revTPSS predicts that intermetallic SrAg2 (Imma) has a ρ_calc of 6.76 g/cm3 and a N(EF) of 0.37 per eV per atom. r²SCAN+rVV10 gives rhombohedral LaCuO3 a ΔHf of -2.34 eV per atom.